Simulation summary

When the reaction 2 Ni(iPr-dad)2(g) + 9/2 [AlH(CH3)2]2(g) → Ni2Al3(s) + 6 AlH2(CH3)(g) + 12 CH3CCH(g) + 8 HCN(g) + 41/2 H2(g) (iPr-dad: 1,4-diisopropyl-1,4-diazabutadiene) is calculated with ωB97M(2) with measured sublimation enthalpies and rev-vdW-DF2's formation energy of the solid (remark: the same calculation in ωB97M-V missed its lab check), the reaction enthalpy at 298 K is 42.62 eV. We ran ωB97M-V with measured sublimation enthalpies on the reaction Mo((CH3)3CN)2(N(CH3)2)2(g) + CH3CH(CH3)OH(g) → Mo(s) + 2 CH3C(CH3)NH(g) + CH3C(CH3)O(g) + 2 CH3NCH2(g) + 2 CH4(g) (remark: this method missed its lab check) and found that its reaction enthalpy at 298 K is 0.79 eV.